Task: estimate the DFT (r2SCAN) result for Ta2GeSi3 in Cm.
Answer: E_form -0.3 eV/atom

Task: estimate the OFR2 result for Mg2HgZnS4 in R3m.
Answer: E_form -1.0 eV/atom

Q: What does HSE06+D3(BJ) give for SnMo3S5Te3 in P3m1?
A: The E_form is -0.6 eV/atom.

Q: What does DFT (PBEsol) give for BaIrNiAs2 in I-4m2?
A: The E_form is -0.6 eV/atom.

Q: What does DFT (PBEsol) give for NbSn3S8 in P-3m1 (remark: doubtful: it includes the strain energy of another functional's geometry)?
A: The E_form is -0.5 eV/atom.

Task: estimate the DFT (r2SCAN) result for LaZn2GaAl in Imm2.
Answer: E_form -0.5 eV/atom

Task: estimate the DFT (r2SCAN) result for Co2Ga3 in P-3m1.
Answer: E_form -0.2 eV/atom

Task: estimate the rev-vdW-DF2 result for Au4Sn3GeAs4 in P1 (remark: doubtful: it includes the strain energy of another functional's geometry).
Answer: E_form 0.0 eV/atom